Simulation summary

| compound | system | functional | remark | kinetic energy of the reflected He [eV] | share of its energy that the reflected He keeps [%] | exit angle of the reflected He (from the normal) [degrees] | scattering angle of the reflected He (from its incident direction) [degrees] |
|---|---|---|---|---|---|---|---|
| W(100) without adsorbates | one impact of a neutral 8 eV He atom, normal incidence, impact parameter 1.87 Å to a topmost W and 0.60 Å to a second W 1.5 Å below the top, T = 0 K | r²SCAN molecular dynamics | one trajectory, not a mean | 7.27 | 90.9 | 26 | 154 |